DFT results

| crystal | symmetry | system | measured | method | remark | result |
|---|---|---|---|---|---|---|
| TiW2VC2 | Pm | - | - | DFT (PBE) | - | DOS near E$_{F}$ (about ±0.4 eV) 0.444 states/eV per atom |
| HfZrH$_{4}$ | No. 166 | - | - | PET-MAD-S 1.6 (machine-learned potential) | - | B$_{0}$ 105 GPa |
| Ta4MoWCo2 | P4/nmm | 2 + 2 superlattice | - | PET-OMat-S (machine-learned potential) | - | volume 16 Å3/atom |
| Ba$_{3}$SrBiSb | No. 44 | SL with (m, n) = (1, 1) | - | optB88-vdW | - | ΔH$_{f}$ -0.9 eV/atom |
| alpha-SnS | Pnma | - | electron mass = 0.45 m_e (orthorhombic, density-of-states) | DFT-LDA | - | average electron effective mass 0.17 mₑ |
| 3C-silver | - | - | - | DFT (PBE) | doubtful | DOS near E$_{F}$ (about ±0.4 eV) 0.262 states/eV per atom |
| Lu$_{2}$Au$_{2}$SnGe | No. 156 | SL with (m, n) = (1, 1) | - | rev-vdW-DF2 | - | DOS near E$_{F}$ (about ±0.4 eV) 0.187 states/eV per atom |
| Be$_{4}$CuMg | No. 216 | - | - | SCAN | doubtful: it includes the strain energy of another functional's geometry | ΔH$_{f}$ -0.1 eV/atom |